First-principles data

(101) surface of α-cristobalite SiO₂ at a coverage of 4.9 NH₂ nm⁻², reaction N-H* + Hf(MeCp)2Me(OMe) → N-Hf(MeCp)2Me* + MeOH (Hf(MeCp)2Me(OMe) = methoxo(methyl)bis(methylcyclopentadienyl)hafnium), slab cell with a surface area of 1.63 nm²
functional: HSE06-D3(BJ)//r²SCAN+rVV10
remark: not checked against measurements; the gaseous product is hardly bound there; the slab has a lower form; the surface is metastable, as it has a lower form
reaction energy (from the separated reactants to the adsorbed products): 0.19 eV

hydroxylated (-111) surface of monoclinic HfO₂ with terminal and bridging OH coverages of 2.3 and 2.3 nm⁻², respectively, reaction Mo(CO)6 → Mo(CO)5* + CO, slab cell with a surface area of 1.31 nm²
functional: optB88-vdW//r²SCAN+rVV10
remark: not checked against measurements
reaction energy (from the separated reactants to the adsorbed products): -0.61 eV
reaction energy (from the separated reactants to the separated products): 0.02 eV
desorption energy of the gaseous product: 0.63 eV

bare Ru(0001), reaction Co(iPr-amd)2 → C16H33CoN4* + H* (by C-H scission; Co(iPr-amd)2 = bis(N,N'-diisopropylacetamidinato)cobalt), 1.57 nm² cell, gas at 10 Pa
functional: transition-state theory on rev-vdW-DF2//r²SCAN+rVV10
remark: this method missed its lab check on sticking probabilities; assumes that the H is carried off; the adsorbed molecule has a nearly broken bond
log10 of the net rate per site in s⁻¹, ignoring competing reactions (150 °C): 4.1
log10 of the net rate per site in s⁻¹, ignoring competing reactions (250 °C): 4.1
log10 of the net rate per site in s⁻¹, ignoring competing reactions (350 °C): 4.1
log10 of the net rate per site in s⁻¹, ignoring competing reactions (450 °C): 4.0

clean Cu(111) surface, reaction SiH3(NSi2H6) → SiH3* + NSi2H6* at a full inhibitor layer of butanethiol (bound by BuSH → C4H9S* + ½ H2; 6.1 per nm²), 1.48 nm² periodic slab, gas held at 10 Pa
functional: transition-state theory on optB88-vdW//r²SCAN+rVV10
remark: not checked against measurements; an inhibitor lifts off the surface, over an unknown barrier; from a constrained structure, not a true saddle; includes a rearrangement of the surface; the inhibitors move aside, over an unknown barrier; with estimated vibrations
log10 of the rate constant of the reaction from the adsorbed state in s⁻¹ (250 °C): -25.1

clean (100) surface of TiN, reaction Ru(tmm)(CO)3 → Ru(tmm)(CO)2* + CO* (Ru(tmm)(CO)3 = tricarbonyl(trimethylenemethane)ruthenium) at a full inhibitor layer of 1-octanethiol (bound by OctSH → C8H17S* + ½ H2; 5.6 per nm²), less one molecule per cell,, slab cell with a surface area of 1.78 nm²
functional: r²SCAN+rVV10
remark: not checked against measurements; a higher saddle may lie on the way; from a constrained structure, not a true saddle; the reference layer relaxed to a lower form
transition-state energy (relative to the separated reactants): 2.02 eV
shift of the transition-state energy by the inhibitor (inhibited less uninhibited surface, each at its best site): 2.79 eV

clean W(110) surface, reaction HfCl4 → HfCl3* + Cl* at a full inhibitor layer of butanethiol (bound by BuSH → C4H9S* + ½ H2; 6.1 per nm²), slab cell with a surface area of 1.48 nm²
functional: rev-vdW-DF2//r²SCAN+rVV10
remark: not checked against measurements; the top may be a constrained point on the way into the layer
transition-state energy (relative to the separated reactants): 3.80 eV
shift of the transition-state energy by the inhibitor (inhibited less uninhibited surface, each at its best site): 6.42 eV